At the r2SCAN level, NaZnO [C2/m] shows a me* (DOS) of 1.4 m_e, an effective density of states at the conduction band edge at room temperature of 4e+19 per cm³, a spacing of the two lowest CBs of 2.70 eV, a hole effective mass of 0.74 m_e, a hole density-of-states effective mass of 2.5 m_e and an effective density of states for holes at room temperature of 9.6e+19 per cm³.
At the r2SCAN + SOC level, CsMoSbO6 [Ima2, orthorhombic] shows a SOC-induced valence-band spin splitting of 0.00 meV, a spin splitting of the conduction band of 30 meV and a conduction band spin splitting parameter αc of 0.22 eV Å.
According to r2SCAN, Sr3In4 [Immm] has a worst-axis ρ0λ of 79.2 ×10⁻¹⁶ Ω m².
According to HSE06, SrFe4O8 [P-1] has a largest unsigned sphere-projected magnetic moment among iron sites of 4.05 μ_B and a largest unsigned sphere-projected magnetic moment among oxygen sites of 0.18 μ_B.
According to r2SCAN, CaZn3Al [I4mm] has a worst-axis ρ0λ of 10.6 ×10⁻¹⁶ Ω m².
According to r2SCAN, Hf6GeSb2 [P-62m, hexagonal] has a Hf 5d partial density of states at the Fermi level per eV per Hf atom of 0.38, a Ge 4s partial density of states at the Fermi level per eV per Ge atom of 0.008, a Ge 4p partial density of states at the Fermi level per eV per Ge atom of 0.047, a Sb 5s partial density of states at the Fermi level per eV per Sb atom of 0.004 and a Sb 5p partial density of states at the Fermi level per eV per Sb atom of 0.053.
At the r2SCAN level, La4AgGaO [Cmcm, orthorhombic] shows a mean atoms-in-molecules (AIM) basin volume for La of 26.2 Å^3, a mean atoms-in-molecules (AIM) basin volume for Ag of 37.5 Å^3, a mean atoms-in-molecules (AIM) basin volume for Ga of 37.6 Å^3 and a mean atoms-in-molecules (AIM) basin volume for O of 13.4 Å^3.
According to r2SCAN+rVV10, CsGdMgS3 [Cmcm, orthorhombic] has an average Bader charge of Cs of 0.83 e, an average Bader charge of Gd of 1.93 e, an average Bader charge of Mg of 1.66 e and an average Bader charge of S of -1.47 e.